{"compound": "CaBa3S4", "space_group": "Cmmm, #65", "method": "r2SCAN+rVV10", "Ba-projected mean phonon frequency [cm^-1]": 93, "Ca-projected mean phonon frequency [cm^-1]": 145, "S-projected mean phonon frequency [cm^-1]": 182}
{"compound": "Cs2GeS4", "space_group": "C2/m, #12", "method": "r2SCAN+rVV10", "Cs-projected mean phonon frequency [cm^-1]": 56, "Ge-projected mean phonon frequency [cm^-1]": 208, "S-projected mean phonon frequency [cm^-1]": 223}
{"compound": "Al4GaP5", "space_group": "Imm2, #44", "method": "r2SCAN meta-GGA", "Ga-projected mean phonon frequency [cm^-1]": 176, "Al-projected mean phonon frequency [cm^-1]": 312, "P-projected mean phonon frequency [cm^-1]": 309}
{"compound": "VAg3Se2S2", "space_group": "Cmm2, #35", "method": "r2SCAN+rVV10", "Ag-projected mean phonon frequency [cm^-1]": 89, "V-projected mean phonon frequency [cm^-1]": 274, "Se-projected mean phonon frequency [cm^-1]": 153, "S-projected mean phonon frequency [cm^-1]": 266}
{"compound": "MoCrS4", "space_group": "P-6m2, #187", "method": "r2SCAN+rVV10", "mean phonon frequency [cm^-1]": 288, "Debye temp. (from avg. phonon frequency) [K]": 552, "maximum phonon gap [cm^-1]": 0, "phonon zero-point energy EZP [meV atom⁻¹]": 53.5, "specific heat at constant volume at 298 K [J/g·K]": 0.456}
{"compound": "NbFeCa2O6", "space_group": "P21/c, #14", "method": "r2SCAN+U", "Ca-projected mean phonon frequency [cm^-1]": 208, "Fe-projected mean phonon frequency [cm^-1]": 244, "Nb-projected mean phonon frequency [cm^-1]": 252, "O-projected mean phonon frequency [cm^-1]": 409}
{"compound": "AlMnCoO4", "space_group": "P4122, #91", "method": "r2SCAN+U", "Co-projected mean phonon frequency [cm^-1]": 215, "Mn-projected mean phonon frequency [cm^-1]": 289, "Al-projected mean phonon frequency [cm^-1]": 409, "O-projected mean phonon frequency [cm^-1]": 476}
{"compound": "Al2NiCl8", "space_group": "C2/c, #15", "method": "r2SCAN+U+rVV10", "Ni-projected mean phonon frequency [cm^-1]": 163, "Al-projected mean phonon frequency [cm^-1]": 361, "Cl-projected mean phonon frequency [cm^-1]": 186}